DFT results

compound  symmetry  theory  remark  calculated bandgap [eV]
AlGa₅P₄Sb₂  Pmm2, orthorhombic  DFT-r2SCAN  -  0.69
In₇P₂As₃Sb₂  R3m, rhombohedral  DFT-HSE06  -  0.00
Zr₃LaN₄  Pm-3m, cubic  HSEsol  -  0.00
ZnRhLa₂C  P4/mmm, tetragonal  DFT-HSE06  -  0.00
Pt₃Cr₂  I4/mmm, tetragonal  DFT-HSE06  doubtful: it relaxed to a cell whose proportions differ from the given one's by over 8%  0.00
IrRb₄O₄  C2/m, monoclinic  DFT-PBEsol  doubtful: two programs disagree under PBEsol  0.29
LiScRhAs  F-43m  LDA+SOC  -  0.32
MgHgZnCdTe4  Cm  GW (G0W0 from r²SCAN)  -  1.54